Calculated properties

formula	symmetry	theory	compression modulus [GPa]
tetragonal La2CoInGa	P4/mmm, #123	r²SCAN	60
Gd6IrO12	R-3	r²SCAN	148
monoclinic NiHfON	P2_1/m, #11	r²SCAN	183
hexagonal LaNi4Cu	P-6m2, #187	r²SCAN	141